First-principles data

trigonal ordered Ta0.2Nb1.8C (P3m1, No. 156), silicon replacing carbon (site 5 of 5), 6.67% Si doping | HISS | electronic density of states near the Fermi level (within about 0.4 eV): 0.250 states/eV per atom
tetragonal Sr2Pt4Zn3In (P-4m2, No. 115), gallium replacing indium, 1 in every 4 substituted | r2SCAN | substitutional energy: -0.37 eV
monoclinic ordered MoS0.6Se1.4 (Cm, No. 8), two-dimensional crystal, 1L nanosheet | r2SCAN (remark: doubtful: it includes the strain energy of another functional's geometry) | formation energy: -0.81 eV/atom
(110)-oriented monoclinic Fe2Ir surface (C2/m, No. 12), 5.3 Å thick film | HISS | electronic density of states near the Fermi level (within about 0.2 eV): 0.261 states/eV per atom | spin polarisation in the vicinity of the Fermi level: 8.60 % | maximum atom-resolved spin moment: 3.473 μ_B
In2PAs (P4/mmm), (110) surface, 11.1 Å film | PET-OMAD-S (machine-learned potential) | surface energy per unit area: 0.37 J m-2
rhombohedral Ge11Si (R3, No. 146), neutral germanium monovacancy (site 4 of 7), 48-atom cell, Si-rich growth conditions | PET-MAD-S 1.6 (machine-learned potential) | defect formation enthalpy ΔHf: 2.62 eV
(001)-oriented tetragonal Al2MoO6 surface (P4_2/mnm, No. 136), 17.1 Å thick film | LAK | valence band maximum below the vacuum level: 5.51 eV
Y2CuAs2, (11-20)-oriented slab, thickness ≈ 8 Å, indices referred to the ordered cell, Li substituted for the outermost Cu | PBEsol | work function: 3.10 eV
monoclinic Ti2CoCu3Al2 (Pm, No. 6) | HISS | electronic density of states near the Fermi level (within about 0.4 eV): 0.397 states/eV per atom
(110)-oriented tetragonal SrCa2Al surface (P4mm, No. 99), 5.4 Å thick film | r2SCAN | surface energy per unit area: 0.53 J m-2
tetragonal Cs3IrO4 (I4/mmm, No. 139), platinum replacing iridium, 1 in every 4 substituted | r²SCAN+rVV10 (remark: doubtful: it includes the strain energy of another functional's geometry) | substitutional energy: 1.24 eV
Rb2RuCl4Br2 (I4/mmm) | r²SCAN+SOC (remark: doubtful: the run may have ended in a false, metastable or unconverged electronic or spin state) | electronic density of states near the Fermi level (within about 0.2 eV): 0.435 states/eV per atom
LaCuAuGe2 (I-4m2), neutral Cu vacancy, 25-atom cell, from the pure elements | r2SCAN | defect formation enthalpy ΔHf: 0.50 eV
trigonal NaSrCuF6 (P312, No. 149), neutral argon interstitial, 27-atom simulation cell | WC (remark: doubtful) | total magnetic moment per cell: 2 μ_B | maximum atom-resolved spin moment: 1.101 μ_B
tetragonal Fe3PtNi2 (P4/mmm, No. 123) | SevenNet-0 (machine-learned potential) | min. optical phonon freq. at Γ (imag. as negative): 59.34 cm⁻¹
(010)-oriented monoclinic Sn5Se6 surface (C2/m, No. 12), 6.1 Å thick film | PBEsol | work function: 4.66 eV
triclinic GaS2 (P-1, No. 2), cadmium replacing gallium, 1 in every 12 substituted | rVV10 | calculated widest DOS gap near the Fermi level EF: 0.702 eV | calculated E_LUMO − E_HOMO: 0.099 eV
Ga3TeSeS (Cm), sheet, 1 layer | r²SCAN+D3(BJ) (remark: doubtful) | E_vac − E_CBM: 3.53 eV
tetragonal ordered Sn0.75Si0.25O2 (P-4m2, No. 115) | LAK | electron band mass: 0.41 m0
Na2MgC2O6 (R-3), Ga substituting for C, 1 in 8 | PBEsol | total magnetic moment per cell: 1 μ_B | maximum atom-resolved spin moment: 0.123 μ_B
monoclinic HgO (C2/c, No. 15) | r²SCANh | calculated widest DOS gap near the Fermi level EF: 2.330 eV | calculated E_LUMO − E_HOMO: 2.330 eV; vs expt.: HgO (Pnma): band gap = 2.2 eV
(110)-oriented monoclinic RbAg3Te2 surface (C2/m, No. 12), 8.7 Å thick film | HSE06 | valence band maximum below the vacuum level: 4.18 eV
cubic Co3CdN (Pm-3m, No. 221), oxygen replacing nitrogen, 25% O doping | PBEsol | a-axis lattice constant: 3.796 Å | average distance from the dopant site to its 6 nearest neighbors: 1.939 Å | change in cell volume per atom: 0.948 %
Ti3In3Al2, (10-10)-oriented slab, thickness: approx. 13 Å, indexing: ordered cell | HSE06 | work function: 3.95 eV
(101)-oriented rutile SnO2 surface, 5.3 Å thick film | LDA (remark: doubtful: it includes the strain energy of another functional's geometry) | surface energy per unit area: 1.78 J m-2
tetragonal Pd3PtCd2 (P4/mmm, No. 123) | PBEsol | single-crystal elastic constant C33: 210.0 GPa | single-crystal elastic constant C44: 88.25 GPa | VRH Poisson's ratio: 0.347 | longitudinal sound velocity vl (polycrystalline): 4.334 km/s | transverse acoustic velocity vT in polycrystalline form: 2.095 km/s | ΘD (elastic): 279.2 K
monoclinic PdNb2S6 (C2/m, No. 12), phosphorus replacing sulfur (site 1 of 3), 1 in every 18 substituted | rVV10 | electronic density of states near the Fermi level (within about 0.4 eV): 0.221 states/eV per atom
(001)-oriented monoclinic Mg2Pd3Zn4 surface (C2/m, No. 12), 15.0 Å thick film | r2SCAN | electronic density of states near the Fermi level (within about 0.2 eV): 0.310 states/eV per atom
trigonal ScInCr2O8 (P-3m1, No. 164) | HSE06 | median optical excitation energy: 6.821 eV
(100)-oriented tetragonal CaAuAl surface (P4/nmm, No. 129), 6.4 Å thick film | HSE06 | calculated energy band gap: 0.00 eV
cubic TaMn2Ga (Fm-3m, No. 225), neutral manganese monovacancy, 32-atom simulation cell | PBEsol | average outward displacement of the defect's nearest neighbors: -0.067 Å | maximum atomic displacement in the host lattice: 0.072 Å
hexagonal Ca3InO (P6_3/mmc, No. 194) | PBEsol | min. optical phonon freq. at Γ (imag. as negative): 65.88 cm⁻¹